Crystal & System & Method & Remark & ΔE$_{onset}$ (O K-edge XAS, relative to the same atom without the defect) [eV] & Shift of the intensity-weighted mean energy of the O K-edge absorption vs. the same atom with the defect absent [eV] \\
\hline
InGaZnO$_4$ (amorphous, low density, 5.24 g/cm³) & O atom (of a hydroxyl; neighbours In at 2.22 Å (which has 5 O), In at 2.25 Å (6 O), In at 2.30 Å (5 O); H at 0.969 Å; 0.97 Å from the defect) at interstitial H (charge +1; as a hydroxyl; nearest metals In at 2.6 Å, In at 2.7 Å, In at 2.7 Å, Zn at 2.7 Å and Zn at 3.6 Å) & r2SCAN with half a core hole & such values missed their lab check; a learned potential made the glass & 2.38 & 1.43 \\